Computed values

We ran r²SCAN on Zn substituting for Pt (site 3 of 3) in Y2Pt3Pd3 (Pmmm) (1 in 12) and found that its substitution energy is 0.0 eV.

When N-site O (next to 4 Hf and 2 Zr) in ordered Hf₀.₅Zr₀.₂₅Ti₀.₂₅N (P4/mmm, No. 123) (1 in 16) is calculated with MACE-MPA-0 (machine-learned potential), the substitution energy is -1.3 eV.

We ran HSE on Pd-site Lu in delafossite CoPdO₂ (1 in 7) and found that its substitution energy is -3.8 eV.

When Co substituting for Rh in CaYRh4Ge4 (Cmmm) (1 in 12) is calculated with BEEF-vdW, the substitution energy is 0.9 eV.

When Bi substituting for Sb in Ca2ScSbO6 (P21/c) (1 in 4) is calculated with HSE (remark: doubtful: it includes the strain energy of another functional's geometry), the substitution energy is 3.0 eV.

We ran PET-OMAD-S (machine-learned potential) on Te-site Br in ordered CsNa₀.₅Li₀.₅Te (P4̄m2, No. 115) (1 in 8) and found that its substitution energy is -0.8 eV.

When Zn-site Li in ZnLaSi (P6₃/mmc, No. 194) (1 in 12) is calculated with r²SCAN, the substitution energy is 0.6 eV.

When Al-site In (next to 6 Al, 6 Ni and 2 Pt) in Al₃Ni₂Pt (Pmmm, No. 47) (1 in 12) is calculated with MACE-MPA-0 (machine-learned potential), the substitution energy is 1.5 eV.

When Ti substituting for Sc in Sc4AlN5 (I4/m) (1 in 12) is calculated with GGA-PBEsol, the substitution energy is 0.1 eV.

When Se-site Sb (3-fold site) in Cd₂BaCs₂Se₄ (C2/m, No. 12) (1 in 12) is calculated with GGA-PBEsol, the substitution energy is 2.3 eV.

We ran DFT-LDA on Sn-site Rh in L12 SnNi₃ (1 in 8) (remark: doubtful: it includes the strain energy of another functional's geometry) and found that its substitution energy is 1.8 eV.

We ran HSE on Al-site Co in gamma-titanium aluminide (1 in 16) (remark: doubtful: the cells may be in different spin or electronic states, so their differences needn't come from the stated change) and found that its substitution energy is -0.3 eV.

We ran r²SCAN-L on Br substituting for S in Ag3SF2 (C2/m) (1 in 5) (remark: doubtful: it includes the strain energy of another functional's geometry) and found that its substitution energy is -0.5 eV.

We ran r²SCAN+rVV10 on Fe-site Zn in strontium iron niobate (Fm3̄m, No. 225) (1 in 4) (remark: not the ground state) and found that its substitution energy is 1.3 eV.

We ran BEEF-vdW on Zn-site Ga in ZnLiCl₃ (Cmc2₁, No. 36) (1 in 6) (remark: doubtful: it includes the strain energy of another functional's geometry) and found that its substitution energy is 1.6 eV.

When Sb-site Ge (site 1 of 4) in Al₇P₂AsSb₄ (R3m, No. 160) (1 in 16) is calculated with HSE (remark: doubtful: it includes the strain energy of another functional's geometry), the substitution energy is 0.9 eV.

When Co substituting for Nb in δ′-NbN (P63/mmc) (1 in 24) is calculated with GGA-PBEsol, the substitution energy is 3.5 eV.

When Mn substituting for Ti (site 5 of 5) in HfTi5C2N4 (Pmm2) (1 in 20) is calculated with HSE (remark: doubtful: it includes the strain energy of another functional's geometry), the substitution energy is 2.5 eV.

We ran PET-OMat-S (machine-learned potential) on Sr-site Ba in Pd₆Sr₂BSi (R3̄m, No. 166) (1 in 8) and found that its substitution energy is 0.4 eV.

We ran r²SCAN+rVV10+SOC on S-site As (next to 2 Mo and 1 V) in VMo₂ZrS₈ (Pmm2, No. 25) (1 in 16) and found that its substitution energy is 1.9 eV.

We ran r²SCAN on Si substituting for Ge in YRu2Ge2 (I4/mmm) (1 in 10) and found that its substitution energy is -0.7 eV.

When Pt-site Ni in SnPt₃Ca₂ (R3̄m, No. 166) (1 in 12) is calculated with GGA-PBEsol, the substitution energy is 1.0 eV.

When Ni-site vanadium in B2 nickel monoaluminide (1 in 16) is calculated with r²SCAN-L (remark: doubtful: it includes the strain energy of another functional's geometry), the substitution energy is 1.7 eV.

When La-site Sr in La₂C₂N₄O (C2/c, No. 15) (1 in 8) is calculated with AM05 (remark: doubtful: it includes the strain energy of another functional's geometry), the substitution energy is 2.8 eV.

We ran rVV10 on Cl-site Se (2-fold site) in TaOCl₂Br (C2/m, No. 12) (1 in 12) and found that its substitution energy is 2.5 eV.

When Sb-site P in Zr₅Sb₃As (P6₃/mcm, No. 193) (1 in 12) is calculated with PET-OMat-S (machine-learned potential), the substitution energy is -0.4 eV.

When Bi substituting for Sn in SnS2 (I-42d) (1 in 10) is calculated with PBEsol+D3 (remark: doubtful: it includes the strain energy of another functional's geometry), the substitution energy is 1.7 eV.

We ran WC on As-site Sn in thortveitite-type calcium pyroarsenate (1 in 6) (remark: doubtful: it includes the strain energy of another functional's geometry) and found that its substitution energy is 1.5 eV.

We ran HSE on Pt-site Ca in diplatinum silicide (I4/mmm, No. 139) (1 in 16) and found that its substitution energy is 2.5 eV.

We ran GAM on S-site N in Sc₂S (P6₃mc, No. 186) (1 in 8) (remark: doubtful: it includes the strain energy of another functional's geometry) and found that its substitution energy is 0.6 eV.

When N-site P in In₂Sr₄N (I4₁/amd, No. 141) (1 in 4) is calculated with PET-OMat-S (machine-learned potential), the substitution energy is 0.1 eV.

When Cr-site W in MoSi2-type AlCr₂ (1 in 18) is calculated with optB88-vdW (remark: doubtful: it includes the strain energy of another functional's geometry), the substitution energy is 0.5 eV.